First-principles data

B + Kr system (two neutral atoms in free space), lowest electronic state found, classical scattering by the repulsive part of the potential, B striking Kr at rest, by laboratory energy by scalar-relativistic r2SCAN (remark: not checked against measurements) → −(1/N)(dE/dx)_n at E = 113 eV 57.7 eV Å², −(1/N)(dE/dx)_n at E = 339 eV 90.1 eV Å², −(1/N)(dE/dx)_n at E = 1129 eV 130 eV Å², −(1/N)(dE/dx)_n at E = 3387 eV 157 eV Å²
P at the coincidence interface of Ir(111) with Si-terminated 3C-SiC(111), one solute atom per 0.77 nm², matched at 4:3 surface cells, rotated by 30°, SiC strained by 1.9% and 1.9% by RPBE (remark: not checked against measurements; an idealized interface, with no sites tried inside the SiC) → ΔE_seg for the most stable segregation site, bulk Ir substitutional reference (negative = attractive) -1.28 eV
Hf5Si3 in P6_3/mcm by r2SCAN+rVV10//rev-vdW-DF2 → heat of formation at 298 K from harmonic phonons -0.806 eV atom⁻¹
W in Im-3m, Mg_W at the unstable stacking fault along the 1/2[11-1] slip path on (112) by RPBE on r2SCAN geometries (remark: not checked against measurements) → E_seg at the site nearest the fault plane, negative for binding -0.467 eV
β-Si3N4(0001) with 6.0 × 10¹⁴ cm⁻² OH and 6.0 × 10¹⁴ cm⁻² NH, H2 adsorbed on a full inhibitor layer of bis(dimethylamino)dimethylsilane (bound by SiMe2(NMe2)2 + H* → SiC4H12N* + C2H7N; 2.0 per nm²), 1.50 nm² cell by r2SCAN+rVV10 (remark: this method missed its lab check on layers' densities and losses; the slab has a lower form) → energy change on adsorption of the intact molecule (negative if bound) -0.03 eV
a-InGaZnO4 at a low density of 5.53 g/cm³, In atom (neighbours O at 2.07, 2.07, 2.11, 2.28, 2.39 and 2.48 Å; nearest metal Zn at 3.10 Å), defect-free, quenched sample 8 by r2SCAN ΔSCF (remark: not checked against measurements; a learned potential made the glass) → ΔE_B(In 3d) with respect to the pristine-film In average -0.18 eV
clean Ru(0001), reaction Ru(dmbd)(CO)3 → Ru(dmbd)(CO)3* (between the inhibitors; Ru(dmbd)(CO)3 = tricarbonyl(2,3-dimethylbutadiene)ruthenium) at a full inhibitor layer of (dimethylamino)trimethylsilane (bound by SiMe3(NMe2) → SiC5H14N* + ½ H2; 1.9 per nm²), 1.57 nm² cell by optB88-vdW//r2SCAN+rVV10 (remark: not checked against measurements; the inhibitors move aside, over an unknown barrier; the top may be a constrained point on the way into the layer) → saddle-point energy relative to the isolated reactants 0.41 eV, reaction barrier from the adsorbed state 1.07 eV
SiH3(NMe2) adsorbed on α-cristobalite SiO2(101) with 4.9 Si-CH3 per nm², coverage 0.61 per nm², intact by r2SCAN+rVV10 → smallest interatomic distance between non-bonded adsorbate N and surface H atoms 2.34 angstrom, largest change in Si-H bond length on adsorption -0.012 angstrom